Simulation summary

Formula & Space group & Case & Method & Remark & Result \\
\hline
Al2O3 on the As-terminated (001) face of In0.5Ga0.5As & - & Al atom (bonded to 1 F at 1.77 Å, 4 O at 1.94 to 2.29 Å and 1 As at 2.58 Å; bonded to the added F; 1.3 Å into the amorphous Al2O3 from the interface) at an As dangling bond (backed by one Al, one Ga and one In) with added F (charge -2; 0.1 Å into the In0.5Ga0.5As from the interface) in a stack & r2SCAN ΔSCF on HSE06 geometries & atoms' shifts narrowly missed their lab check; one small model of the interface; the alloy is an ordered stand-in; the passivant doesn't stay bonded at the defect; the defect has rebonded away from its first site; the frozen core made Al's shifts 12% off in test molecules & EB − ⟨EB⟩ for Al 2p (average taken inside the amorphous Al2O3 without the defect) -0.97 eV \\
Al2O3 on (0001) 4H-SiC & - & Al atom (bonded to 5 O at 1.88 to 2.05 Å; 4.1 Å from the defect's centre; 2.1 Å into the amorphous Al2O3 from the interface at the Si face (0001) of 4H-SiC) at interstitial H (charge +1; 4.0 Å into the amorphous Al2O3 from the interface at the Si face (0001) of 4H-SiC) in a stack & r2SCAN ΔSCF on HSE06 geometries & atoms' shifts narrowly missed their lab check; one small model of the interface; the frozen core made Al's shifts 12% off in test molecules & EB − ⟨EB⟩ for Al 2p (average taken inside the amorphous Al2O3 without the defect) 0.87 eV \\
HfO2 (amorphous) contacted on both sides by Ti3AlC(001) & - & Al atom (bonded to 1 O at 1.85 Å and 6 Ti at 2.73 to 2.85 Å; bonded to the added O; 0.3 Å into the electrode from the electrode's outer plane) at interstitial O (1.2 Å outside the electrode's outer plane) in a stack & PBEsol ΔSCF on r2SCAN geometries & atoms' shifts narrowly missed their lab check; one small model of the interface; includes a wider rearrangement of the stack; the stack's own moments are left out; the frozen core made Al's shifts 12% off in test molecules & Al 2p CLS vs. the same atom with the defect absent 0.56 eV; Al 2p core-level shift in the initial-state approximation, with respect to the same atom in the absence of the defect 0.43 eV; Al 2p ΔBE, final-state part (with defect minus without, same atom) 0.13 eV \\
(100)-oriented orthorhombic Hf0.5Zr0.5O2 on amorphous Al2O3 & - & Al atom (bonded to 5 O at 1.80 to 1.90 Å; 2.3 Å from the defect's centre; 0.8 Å into the amorphous Al2O3 from the interface) at an O vacancy (charge 0; at the interface) in a stack & PBEsol ΔSCF on HSE06 geometries & atoms' shifts narrowly missed their lab check; one small model of the interface; the alloy is an ordered stand-in; the frozen core made Al's shifts 12% off in test molecules & EB − ⟨EB⟩ for Al 2p (average taken inside the amorphous Al2O3 without the defect) -0.66 eV; initial-state (IS) core-level shift ΔEIS of Al 2p, with the mean binding energy inside the defect-free amorphous Al2O3 taken as zero -0.24 eV; ΔBE(Al 2p), final-state component, w.r.t. avg. BE inside defect-free a-Al2O3 -0.42 eV \\
hexagonal boron nitride & - & aluminum–carbon defect pair (Al_{B}–C_{B}), at the measured lattice, charge -1, atom: Al with 3 N at 1.81 to 1.87 Å and 1 B at 2.18 Å, part of the defect & HSE06 ΔSCF on r2SCAN geometries & such values missed their lab check, which had only other elements & Al 2p binding energy minus that of aluminum substituting for boron in charge state 0 -2.12 eV \\
TiN(001)/a-Al2O3/TiN(001) MIM structure with 5.2 added oxygen atoms per nm² & - & added Al atom (bonded to 6 O at 1.89 to 2.11 Å; 2.1 Å into the amorphous Al2O3 from the electrode's outer plane) at Al on N's site (2.1 Å into the amorphous Al2O3 from the electrode's outer plane) in a stack & r2SCAN ΔSCF & atoms' shifts narrowly missed their lab check; one small model of the interface; the stack has a lower, rebuilt form; includes a wider rearrangement of the stack; atoms move off their sites; the shift's zero is unsure by a few tenths of an eV; the frozen core made Al's shifts 12% off in test molecules & Al 2p binding energy shift with respect to the average in defect-free amorphous Al2O3 at 3–5.5 Å from the metal 1.14 eV \\
α-aluminium oxide & R-3c & interstitial iridium atom (Ir_{i}), charge +3, atom: Al with 6 O at 1.85 to 1.94 Å, 1 Ir at 2.26 Å and 1 Al at 2.29 Å, part of the defect & PBEsol ΔSCF on r2SCAN geometries & such values missed their lab check, which had only other elements; metastable, as the same atoms form a lower defect & Al 2p core-electron binding energy shift (ΔCEBE) relative to the pristine lattice 1.46 eV \\
amorphous InGaZnO4 capped with amorphous Al2O3 & - & Al atom (bonded to 4 O at 1.74 to 2.15 Å and 1 S at 2.35 Å; bonded to the added S; 3.3 Å into the amorphous Al2O3 from the interface) at an O vacancy with added S (charge +2; 5.6 Å into the amorphous Al2O3 from the interface) in a stack & r2SCAN ΔSCF on HSE06 geometries & atoms' shifts narrowly missed their lab check; one small model of the interface; includes a wider rearrangement of the stack; the frozen core made Al's shifts 12% off in test molecules & EB − ⟨EB⟩ for Al 2p (average taken inside the amorphous Al2O3 without the defect) 0.82 eV \\
Al2O3/Al0.25Ga0.75N(0001) interface & - & Al atom (bonded to 3 N at 1.90 to 1.99 Å and 1 Ga at 2.72 Å; 1.8 Å from the defect's centre; 3.7 Å into the Al0.25Ga0.75N from the interface at the Ga face (0001) of Al0.25Ga0.75N) at an N vacancy (charge -1; 4.0 Å into the Al0.25Ga0.75N from the interface at the Ga face (0001) of Al0.25Ga0.75N) in a stack & HSE06 ΔSCF & atoms' shifts narrowly missed their lab check; one small model of the interface; the glass has partly ordered; the frozen core made Al's shifts 12% off in test molecules & Al 2p core-level shift (CLS) from the mean binding energy inside the Al0.25Ga0.75N in the absence of the defect -0.49 eV \\
Al2O3/GaN(0001) interface & - & Al atom (bonded to 4 O at 1.76 to 1.81 Å; 2.3 Å from the defect's centre; 4.7 Å into the amorphous Al2O3 from the interface at the Ga face (0001) of GaN) at interstitial H (charge +1; 2.6 Å into the amorphous Al2O3 from the interface at the Ga face (0001) of GaN) in a stack & r2SCAN ΔSCF on HSE06 geometries & atoms' shifts narrowly missed their lab check; one small model of the interface; the glass has partly ordered; the frozen core made Al's shifts 12% off in test molecules & EB − ⟨EB⟩ for Al 2p (average taken inside the amorphous Al2O3 without the defect) 0.67 eV \\
Al2O3/Si(001) interface & - & Al atom (bonded to 4 O at 1.74 to 1.84 Å; 2.8 Å from the defect's centre; 2.8 Å into the amorphous Al2O3 from the interface) at an O vacancy (charge +2; 4.3 Å into the amorphous Al2O3 from the interface) in a stack & r2SCAN ΔSCF on HSE06 geometries & atoms' shifts narrowly missed their lab check; one small model of the interface; includes a wider rearrangement of the stack; an unsure alignment; the frozen core made Al's shifts 12% off in test molecules & EB − ⟨EB⟩ for Al 2p (average taken inside the amorphous Al2O3 without the defect) 0.36 eV \\
amorphous Al2O3 capped with amorphous ZrO2 & - & Al atom (bonded to 1 H at 1.64 Å and 4 O at 1.82 to 1.92 Å; bonded to the added H; 2.5 Å into the amorphous Al2O3 from the interface) at interstitial H (charge -1; 3.1 Å into the amorphous Al2O3 from the interface) in a stack & r2SCAN ΔSCF on HSE06 geometries & atoms' shifts narrowly missed their lab check; one small model of the interface; includes a wider rearrangement of the stack; the frozen core made Al's shifts 12% off in test molecules & EB − ⟨EB⟩ for Al 2p (average taken inside the amorphous Al2O3 without the defect) -0.87 eV \\